Q: What does RPBE on r²SCAN+rVV10 geometries give for Sb adatom on substrate-free graphene with a nanopore of four missing atoms (one C and its three nearest neighbours) (remark: not checked against measurements; leaving the opening costs more)?
A: The penetration barrier through the sheet from the landing site is 2.36 eV.

Q: What does PBEsol give for the band of the antisymmetric C-H stretch of CH3 bonded to N (the lower in wavenumber of 2 such; 2 modes per cell) at the reacting site after the step SiMe3(NMe2) → SiMe3* + NMe2* on adsorbate-free Si(100) with tilted dimers in a p(2×2) arrangement (computational cell 1.2 nm² in area) (remark: the product may have lower forms)?
A: The harmonic band position averaged over modes with intensities as weights is 2920 1/cm.